Computed values

SnCsICl₂ (space group P4/mmm); revPBE (remark: doubtful: it includes the strain energy of another functional's geometry); heat of formation: -1.25 eV per atom
AgCoBa₂As₂ (space group Pmm2); MACE-MPA-0 (machine-learned potential); heat of formation: -0.61 eV per atom
Sn₂SSe (space group Pmn2₁); rVV10; heat of formation: -0.54 eV per atom
ZrTiSi2 (space group Pmn21); GGA-PBE (remark: doubtful: it includes the strain energy of another functional's geometry); heat of formation: -0.83 eV per atom